Computed values

r2SCAN gives ordered BaSe0.75Te0.25 in I4/mmm, #139 (-0.5% uniaxial strain along [110]) a strain energy of 0.136 meV atom⁻¹ and a uniaxial stress σ (positive in tension) of -0.226 GPa.